First-principles data

crystal	space group	system	functional	remark	result
B3 AlP	-	substitutional Ir on the Al site	r2SCAN	the spin is unsure	unpaired electrons (charge +2) 0.0; unpaired electrons (charge +1) 1; local moment on the Ir atom (charge +1, in its PAW sphere) 0.38 μB
ordered In₀.₅Al₀.₅P	No. 115	substitutional Ce on the In site	r2SCAN	-	unpaired electrons (charge +1) 0.0; unpaired electrons (charge 0) 1; local moment on the Ce atom (charge 0, in its PAW sphere) 0.94 μB
ordered In₀.₂₅Al₀.₇₅As	No. 215	substitutional W on the In site, ordered phase of the alloy	r2SCAN	the spin is unsure	unpaired electrons (charge +1) 2; local moment on the W atom (charge +1, in its PAW sphere) 1.65 μB
ordered Ga₀.₅Al₀.₅Sb	No. 115	substitutional Mn on the Ga site, ordered phase of the alloy	r2SCAN+rVV10	-	unpaired electrons (charge 0) 4; unpaired electrons (charge -1) 5; local moment on the Mn atom (charge 0, in its PAW sphere) 4.15 μB; local moment on the Mn atom (charge -1, in its PAW sphere) 4.24 μB
Ta3N5	Cmcm	Ir on Ta's site, on the 8f site with 6 N neighbours at a mean 2.09 Å	r2SCAN	the spin is unsure	unpaired electrons (charge +6) 0.0; unpaired electrons (charge +5) 1; unpaired electrons (charge +4) 2; unpaired electrons (charge +3) 1; unpaired electrons (charge -1) 1; unpaired electrons (charge -2) 0.0
ZnTe	F-43m	interstitial As	r2SCAN+rVV10	a lower state may be missing	unpaired electrons (charge +1) 0.0; unpaired electrons (charge 0) 1; unpaired electrons (charge -1) 0.0
cubic Y₂O₃	-	substitutional Ca on the Y site, 8a site, CN = 6 (O), d_avg = 2.28 Å	r2SCAN	-	unpaired electrons (charge +1) 0.0
Aurivillius-phase SrBi₂Ta₂O₉	No. 36	substitutional Li on the Bi site	r2SCAN	the spin is unsure	unpaired electrons (charge +3) 1; unpaired electrons (charge +2) 2; unpaired electrons (charge -2) 0.0; local moment on the Li atom (charge +3, in its PAW sphere) 0.00 μB; local moment on the Li atom (charge +2, in its PAW sphere) 0.01 μB
alpha-TeO₂	-	substitutional Pd on the Te site	r2SCAN	the spin is unsure	unpaired electrons (charge -3) 1; unpaired electrons (charge -4) 0.0
Al7BN8	Cm	interstitial C, an ordered alloy	r2SCAN	the spin is unsure; a lower state may be missing	unpaired electrons (charge +1) 1